Calculated properties

* H2FSi-OH: CCSD(T) at the basis limit Si–O bond strength 5.777 eV, energy change on reaction with one fluorine atom -1.173 eV, reaction energy with a CF radical -2.199 eV
* gas-phase H₃Si–OSiF₃: CCSD(T) at the basis limit Si–O bond strength 5.968 eV, energy change on reaction with one fluorine atom -0.563 eV, reaction energy with a CF radical -1.009 eV